Q: What does hybrid DFT (HSE06) give for a vacancy of Hf next to a vacancy of O in monoclinic HfO2 (space group P21/c) (charge -1, spin 1/2, on the O site with 3 Hf at a mean 2.08 Å, about C1 symmetry, nucleus: O with 2 Hf at 2.12 to 2.19 Å, with the most spin) (remark: this charge is never the stable one)?
A: The net p-electron spin within the atom's projector augmented-wave sphere is 0.701 electrons.

Task: estimate the hybrid DFT (HSE06) result for an Al-on-Si substitution paired with a C-on-Si substitution in α-quartz silica (charge +1, spin 1, about C1 symmetry, nucleus: O with 1 Si at 1.68 Å and 1 Al at 1.81 Å, 4.07 Å from the atom with the most spin).
Answer: net p-electron spin within the atom's projector augmented-wave sphere 0.578 electrons